Calculated properties

Calculations on initially unpassivated, dimerized silicon (100) in the buckled p(2×2) structure, after adsorbing 6.8 iodine atoms per nm² (cell area 1.18 nm²) with r2SCAN+rVV10 (remark: from a provisional projection) yield a mean I-Si ICOHP (added I bonded to 1 Si) of -5.49 eV and a mean I-Si bond order ICOBI (added I bonded to 1 Si) of 0.96.